Calculated properties

## SiHOC(CH$_{3}$)(CHC(CH$_{3}$)(O)) surface species on Mo(321)
rev-vdW-DF2 results
remark: this method missed its lab check
E$_{form}$ using CH$_{4}$, H$_{2}$O, SiH$_{4}$ and H$_{2}$ gases as references: 0.66 eV

## Ti(NH2)CpCl3 adsorbed on N/Ti-terminated TiN(100)
optB88-vdW//rev-vdW-DF2 results
remark: the same calculation in rev-vdW-DF2 missed its lab check
formation energy w.r.t. Ti(s) + CH$_{4}$(g) + HCl(g) + NH$_{3}$(g) + H$_{2}$(g): -2.91 eV

## atomic Al adsorbed on Al-terminated θ-CuAl2(001)
RPBE//rev-vdW-DF2 results
remark: the same calculation in rev-vdW-DF2 missed its lab check
E$_{f}$ vs. bulk Al: 0.04 eV

## CH2C(O)CHCCHC/Rh(111) adsorption system
rev-vdW-DF2 results
remark: this method missed its lab check
formation energy taking CH$_{4}$(g), H$_{2}$O(g) and H$_{2}$(g) as reference states: 6.06 eV

## CH3N(CH2)CHCHNCH3 adsorbed on Co/Si-terminated CoSi(100)
rev-vdW-DF2 results
remark: this method missed its lab check
formation energy taking CH$_{4}$(g), NH$_{3}$(g) and H$_{2}$(g) as reference states: 4.40 eV

## near-interfacial oxygen vacancy in the Al$_{2}$O$_{3}$/GaN(0001) system, 4.8 Å into amorphous Al$_{2}$O$_{3}$ from interface 1 (Ga face, (0001), of GaN), site bonded to 3 Al, E$_{F}$ at the GaN VBM, relative to O$_{2}$ molecules
hybrid DFT (HSE06) results
remark: one site in one model; a lower structure may be missing; not checked against measurements
ΔH$_{f}$ (q = +2): 2.00 eV

## CH$_{3}$C(CH)CH$_{3}$* on Ru(0001)
RPBE//rev-vdW-DF2 results
remark: the same calculation in rev-vdW-DF2 missed its lab check
formation energy referenced to gas-phase CH$_{4}$ and H$_{2}$: 3.68 eV

## an O vacancy holding one H in amorphous InGaZnO4, mean over sites, Fermi level at the conduction band minimum, against ½O2 and ½H2
DD-PBE0 results
remark: a learned potential made the glass; not checked against measurements
charged-state formation energy (q = +1): 3.52 eV

## CH2CHCH2 adsorbed on Ir(211)
r2SCAN+rVV10//rev-vdW-DF2 results
remark: the same calculation in rev-vdW-DF2 missed its lab check
formation energy referenced to gas-phase CH$_{4}$ and H$_{2}$: 0.83 eV

## atom of hydrogen bound to the aluminum-terminated (100) face of RuAl already covered with 20.5 oxygen atoms per square nanometer, supercell area of 1.07 nm²
r2SCAN+rVV10//rev-vdW-DF2 results
remark: the same calculation in rev-vdW-DF2 missed its lab check on clean surfaces; the surface itself rearranges; an adsorbed state may be short-lived; the layer has a lower arrangement that the search missed; may include a further rebuilding of the surface
E$_{f}$ [reference species: H$_{2}$(g)]: -0.71 eV
shift in adsorption energy vs. the clean surface (positive if weaker): -0.61 eV

## O vacancy near the SiO$_{2}$/GaN interface, polar faces of GaN, 3.6 Å into amorphous SiO$_{2}$ from interface 1 (Ga face, (0001), of GaN), site bonded to 2 Si, E$_{F}$ at the GaN VBM, relative to O$_{2}$ molecules
DFT (r2SCAN) results
remark: one site in one model; not checked against measurements
ΔH$_{f}$ (q = 0): 6.18 eV

## H_i near the pseudomorphic Si$_{0.5}$Ge$_{0.5}$/Si(001) interface, 1.4 Å into the Si from interface 1, bonded to 2 Si at charge +1, bonded to 1 Si at charge -1, Fermi level at the VBM of Si0.5Ge0.5, against H2 molecules
DFT (r2SCAN) results
remark: one site in one model; not checked against measurements
ΔH$_{f}$ (q = +1): 1.53 eV
ΔH$_{f}$ (q = 0): 1.71 eV
ΔH$_{f}$ (q = -1): 1.56 eV